trigonal Nb₁₄InLi₁₃O₂₈ (P3̄), Hᵢ defect | the study of a defect (r²SCAN, against HSE06's band edges) | defect formation energy E_f (EF at midgap, most favorable chemical potentials): 2.69 eV
NaPtRhO4 (Pnma), N on O's site | the study of a defect (r²SCAN, against HSE06's band edges, with one trapped carrier's self-interaction removed) | defect formation energy E_f (EF at midgap, most favorable chemical potentials): 2.85 eV
ilmenite NbNaO₃, Hᵢ defect | the study of a defect (r²SCAN, against HSE06's band edges, with one trapped carrier's self-interaction removed) | defect formation energy E_f (EF at midgap, most favorable chemical potentials): 0.40 eV
trigonal Ga₂AuLiO₄ (P3̄m1), Zn_{Ga} defect | the study of a defect (r²SCAN, against HSE06's band edges) | defect formation energy E_f (EF at midgap, most favorable chemical potentials): -0.69 eV
pseudowollastonite-type BaGeO₃, Hᵢ defect | the study of a defect (r²SCAN, against HSE06's band edges) | defect formation energy E_f (EF at midgap, most favorable chemical potentials): 0.38 eV
AgPS (Pnma), Pd on Ag's site | the study of a defect (r²SCAN, against HSE06's band edges) | defect formation energy E_f (EF at midgap, most favorable chemical potentials): 1.52 eV
Al2GeTe2 (P-3m1), Te vacancy | the study of a defect (r²SCAN+rVV10, against HSE06's band edges) | defect formation energy E_f (EF at midgap, most favorable chemical potentials): 2.17 eV
hexagonal BeSe (P6₃mc), As_{Se} defect | the study of a defect (r²SCAN+rVV10, against HSE06's band edges, with one trapped carrier's self-interaction removed) | defect formation energy E_f (EF at midgap, most favorable chemical potentials): 0.20 eV
cubic Al₂BeO₄ (Fd3̄m), N_{O} defect | the study of a defect (r²SCAN, against HSE06's band edges) | defect formation energy E_f (EF at midgap, most favorable chemical potentials): 1.40 eV
tetragonal MgCu₂GeSe₄ (I4̄), Hᵢ defect | the study of a defect (r²SCAN, against HSE06's band edges) | defect formation energy E_f (EF at midgap, most favorable chemical potentials): 1.64 eV
monoclinic AlZn₂SbTe₂ (Cc), Mg_{Al} defect | the study of a defect (r²SCAN+rVV10, against HSE06's band edges) | defect formation energy E_f (EF at midgap, most favorable chemical potentials): 0.28 eV
monoclinic TiAlYCaO₆ (P2₁), Cuᵢ defect | the study of a defect (r²SCAN, against HSE06's band edges) | defect formation energy E_f (EF at midgap, most favorable chemical potentials): 3.68 eV | formation energy of interstitial Cu at mid-gap, referenced to elemental Cu: 3.68 eV